DFT results

Li2TcBr6 [R-3] by r2SCAN+rVV10 => formation energy from the elements -1.12 eV atom⁻¹
monoclinic VAlCoO5 [C2/c] by r2SCAN+U => formation energy from the elements -2.39 eV atom⁻¹
orthorhombic Al3SbSe4 [Pnma] by r2SCAN+rVV10 => formation energy from the elements -0.82 eV atom⁻¹
orthorhombic Ta2CN2 [Cmcm] by GGA-PBE => formation energy from the elements -0.44 eV atom⁻¹